Computed values

[DFT-PBEsol] MgZnO2 [#31], ε_biax = +0.8% in the (001) plane: energy relative to the unstrained cell = 0.509 meV/atom, mean in-plane stress, positive in tension = 0.992 GPa
[GFN1-xTB (tight binding)] Pb6SSe5 [#12], ε_biax = +1% in the (100) plane: energy relative to the unstrained cell = 1.088 meV/atom, mean in-plane stress, positive in tension = 0.750 GPa